Crystal, Symmetry, System, Functional, Remark, Result
Nb48Te15Br, Pm-3, -, MS-PBEl, -, electronic DOS in a window of about ±0.4 eV centered on the Fermi energy 0.532 states/eV per atom
Cu2 Sc3 Zn3, P6̄2m, "Ga-for-Zn substitution (GaZn), 1 of 9 replaced", HSE, -, electronic DOS in a window of about ±0.4 eV centered on the Fermi energy 0.600 states/eV per atom
Ag1 Au1 Cu2 In8, I4/mmm, -, SCAN, -, electronic DOS in a window of about ±0.4 eV centered on the Fermi energy 0.336 states/eV per atom
Bi3 Sb1 Y4, P2/c, "As-for-Bi substitution (AsBi) (site 3 of 3), 1 of 12 replaced", r²SCAN+SOC, doubtful, electronic DOS in a window of about ±0.4 eV centered on the Fermi energy 0.138 states/eV per atom
Pt1 Ta8, I4/mmm, -, HSE, -, electronic DOS in a window of about ±0.4 eV centered on the Fermi energy 0.646 states/eV per atom
MgZrGa2, P4/mmm, "neutral N interstitial, 32-atom cell", r²SCAN, -, electronic DOS in a window of about ±0.4 eV centered on the Fermi energy 0.320 states/eV per atom
ordered CdPtSi₀.₇₅Ge₀.₂₅, Pm, -, OFR2, -, electronic DOS in a window of about ±0.4 eV centered on the Fermi energy 0.318 states/eV per atom
Au1 Ca2 Cd1 Zn4, Pm, -, GGA-PBEsol, -, electronic DOS in a window of about ±0.4 eV centered on the Fermi energy 0.519 states/eV per atom; CaAuZn₂–CaCdZn₂ mixing energy (Cmcm endmembers as reference) 13.17 meV atom⁻¹
Ba1 Pt1 Zn3, I4mm, -, HSE, -, electronic DOS in a window of about ±0.4 eV centered on the Fermi energy 0.429 states/eV per atom
Cr3Si-type Nb₃Pt, -, -, r²SCAN+SOC, -, electronic DOS in a window of about ±0.4 eV centered on the Fermi energy 1.044 states/eV per atom
Al3 Fe1 Sn2 Y3, P6̄2m, -, SOGGA, -, electronic DOS in a window of about ±0.4 eV centered on the Fermi energy 0.546 states/eV per atom
ScRuGa5, P4/mmm, "Hf substituting for Sc, 1 in 4", HSE, -, electronic DOS in a window of about ±0.4 eV centered on the Fermi energy 0.293 states/eV per atom